Calculated properties

## BaPt2AlSn [P21/m, monoclinic]
DFT (r2SCAN) results
Al quadrupolar coupling constant CQ (absolute value): 4.32 MHz
highest Al NQR frequency: 1.30 MHz
principal component of the electric field gradient at the tin site: 4.24 ×10²¹ V/m²
quadrupole asymmetry parameter for tin: 0.20

## Sr2Pd3Sb2 [C2/m]
DFT (r2SCAN) results
Sb quadrupolar coupling constant CQ (absolute value): 223 MHz
highest Sb NQR frequency: 62.6 MHz

## double perovskite Sr2NiIrO6 [P21/c, monoclinic]
r2SCAN+U results
Ni quadrupolar coupling constant CQ (absolute value): 0.716 MHz
highest Ni NQR frequency: 0.392 MHz

## CdCo(AsO4)(OH) [Pnma, orthorhombic]
r2SCAN+U results
As quadrupolar coupling constant CQ (absolute value): 30.4 MHz
highest As NQR frequency: 15.8 MHz

## CrV2Te4 [C2/m]
DFT (r2SCAN) results
V quadrupolar coupling constant CQ (absolute value): 1.82 MHz
highest V NQR frequency: 0.391 MHz

## Ca2PdPt3Al4 [P-4m2]
DFT (r2SCAN) results
Pd quadrupolar coupling constant CQ (absolute value): 159 MHz
highest Pd NQR frequency: 47.6 MHz

## CsTiPo2 [C2/c, monoclinic]
r2SCAN+rVV10 results
Ti quadrupolar coupling constant CQ (absolute value): 18.0 MHz
highest Ti NQR frequency: 3.86 MHz
principal component of the electric field gradient at the polonium site: 11.1 ×10²¹ V/m²
quadrupole asymmetry parameter for polonium: 0.30

## ordered Ti2In0.5Al0.5 [C2/m, monoclinic]
DFT (r2SCAN) results
Al quadrupolar coupling constant CQ (absolute value): 7.64 MHz
highest Al NQR frequency: 2.27 MHz

## Ho8CoGa3 [P63mc, hexagonal]
DFT (r2SCAN) results
Ga quadrupolar coupling constant CQ (absolute value): 14.3 MHz
highest Ga NQR frequency: 7.68 MHz

## Ca2GaGeAs [P21/m, monoclinic]
r2SCAN+rVV10 results
Ge quadrupolar coupling constant CQ (absolute value): 13.4 MHz
highest Ge NQR frequency: 2.21 MHz
principal component of the electric field gradient at the arsenic site: 13.1 ×10²¹ V/m²
quadrupole asymmetry parameter for arsenic: 0.85
As quadrupolar coupling constant CQ (absolute value): 98.5 MHz
highest As NQR frequency: 54.9 MHz

## Y4AsP2S [P2/m, monoclinic]
DFT (r2SCAN) results
S quadrupolar coupling constant CQ (absolute value): 1.16 MHz
highest S NQR frequency: 0.638 MHz

## Sr3Pd4Ga4 [I-43m, cubic]
DFT (r2SCAN) results
Pd quadrupolar coupling constant CQ (absolute value): 22.9 MHz
highest Pd NQR frequency: 6.86 MHz
principal component of the electric field gradient at the gallium site: -8.29 ×10²¹ V/m²
quadrupole asymmetry parameter for gallium: 0.00
Ga quadrupolar coupling constant CQ (absolute value): 34.3 MHz
highest Ga NQR frequency: 17.1 MHz

## CaCu4P3 [P4/mmm, tetragonal]
DFT (r2SCAN) results
Cu quadrupolar coupling constant CQ (absolute value): 5.66 MHz
highest Cu NQR frequency: 3.26 MHz

## BiRuSe [P21/c, monoclinic]
DFT (r2SCAN) results
Ru quadrupolar coupling constant CQ (absolute value): 62.2 MHz
highest Ru NQR frequency: 18.5 MHz
principal component of the electric field gradient at the selenium site: 6.30 ×10²¹ V/m²
quadrupole asymmetry parameter for selenium: 0.75

## C6H6N2O2 [P21/c, monoclinic]
r2SCAN+rVV10 results
N quadrupolar coupling constant CQ (absolute value): 2.16 MHz
highest N NQR frequency: 1.89 MHz

## Sc2RuZnC [P4/mmm, tetragonal]
DFT (r2SCAN) results
Ru quadrupolar coupling constant CQ (absolute value): 264 MHz
highest Ru NQR frequency: 79.3 MHz
principal component of the electric field gradient at the zinc site: -1.44 ×10²¹ V/m²
quadrupole asymmetry parameter for zinc: 0.00
Zn quadrupolar coupling constant CQ (absolute value): 4.24 MHz
highest Zn NQR frequency: 1.27 MHz

## Na2BaAs4 [C2/c, monoclinic]
r2SCAN+rVV10 results
Ba quadrupolar coupling constant CQ (absolute value): 53.3 MHz
highest Ba NQR frequency: 30.3 MHz

## HfTaZn4 [F-43m]
DFT (r2SCAN) results
Ta quadrupolar coupling constant CQ (absolute value): 413 MHz
highest Ta NQR frequency: 88.4 MHz
principal component of the electric field gradient at the zinc site: 4.92 ×10²¹ V/m²
quadrupole asymmetry parameter for zinc: 0.00
Zn quadrupolar coupling constant CQ (absolute value): 14.5 MHz
highest Zn NQR frequency: 4.35 MHz

## Sr2Ca [I4/mmm, tetragonal]
DFT (r2SCAN) results
Ca quadrupolar coupling constant CQ (absolute value): 0.240 MHz
highest Ca NQR frequency: 0.051 MHz

## Sr2LaCu4O8 [Cmmm, orthorhombic]
DFT (r2SCAN) results
La quadrupolar coupling constant CQ (absolute value): 77.5 MHz
highest La NQR frequency: 16.6 MHz

## SrZnB2O5 [C2]
DFT (r2SCAN) results
Zn quadrupolar coupling constant CQ (absolute value): 31.7 MHz
highest Zn NQR frequency: 9.46 MHz
principal component of the electric field gradient at the boron site: 2.70 ×10²¹ V/m²
quadrupole asymmetry parameter for boron: 0.42
B quadrupolar coupling constant CQ (absolute value): 2.65 MHz
highest B NQR frequency: 1.36 MHz

## UNbB4 [P6/mmm, hexagonal]
DFT (r2SCAN) results
B quadrupolar coupling constant CQ (absolute value): 0.133 MHz
highest B NQR frequency: 0.067 MHz

## Tl2MnF5·H2O [Cmcm]
r2SCAN+U+rVV10 results
H quadrupolar coupling constant CQ (absolute value): 0.242 MHz
highest H NQR frequency: 0.188 MHz

## Nb4InB2S [P-6m2]
DFT (r2SCAN) results
B quadrupolar coupling constant CQ (absolute value): 0.109 MHz
highest B NQR frequency: 0.055 MHz
principal component of the electric field gradient at the sulfur site: 1.62 ×10²¹ V/m²
quadrupole asymmetry parameter for sulfur: 0.00
S quadrupolar coupling constant CQ (absolute value): 2.72 MHz
highest S NQR frequency: 1.36 MHz